We ran r2SCAN-L on trigonal Ag1 Cd1 Cl3 (P-31m, trigonal) (remark: doubtful) and found that its directionally averaged hole effective mass (harmonic mean) is 1.521 m₀.

When rhombohedral Ag2 F6 Hg1 Mg1 (R-3, rhombohedral) is calculated with HSE06 hybrid DFT (remark: doubtful), the directionally averaged hole effective mass (harmonic mean) is 8.493 m₀.

We ran WC on Rb3OI (Pm-3m) and found that its directionally averaged hole effective mass (harmonic mean) is 0.986 m₀.

When BeZn2SeTe2 (P63mc) is calculated with DFT (PBEsol), the directionally averaged hole effective mass (harmonic mean) is 0.270 m₀, the isotropic shear modulus μ (Hill approximation) is 28.91 GPa, the Young's modulus (Voigt–Reuss–Hill average) is 74.23 GPa, the elastic stiffness c11 is 96.57 GPa and the elastic stiffness c12 is 38.59 GPa.

We ran r2SCAN meta-GGA on cubic Ba1 F8 Ra3 (Pm-3m, cubic) and found that its directionally averaged hole effective mass (harmonic mean) is 3.338 m₀, its Γ-point frequency of the computational cell's topmost phonon branch is 307.4 cm^-1 and its energy relative to the composition-weighted average of RaF2 and BaF2 in their Fm-3m forms is 2.340 meV/atom.

We ran r2SCAN meta-GGA on monoclinic Ac1 As3 N1 P1 Zn2 (Cm, monoclinic) and found that its directionally averaged hole effective mass (harmonic mean) is 0.470 m₀.

We ran DFT (PBEsol) on monoclinic Bi2 Cs1 K1 O4 (C2, monoclinic) and found that its directionally averaged hole effective mass (harmonic mean) is 1.805 m₀, its isotropic shear modulus μ (Hill approximation) is 10.04 GPa, its Young's modulus (Voigt–Reuss–Hill average) is 26.08 GPa, its Voigt-Reuss-Hill Poisson ratio ν_VRH is 0.298 and its speed of sound (longitudinal, polycrystalline) is 2.373 km/s.

We ran r2SCAN+D3(BJ)+SOC on orthorhombic K2 Li2 S4 Ti1 (C222, orthorhombic) and found that its directionally averaged hole effective mass (harmonic mean) is 1.046 m₀.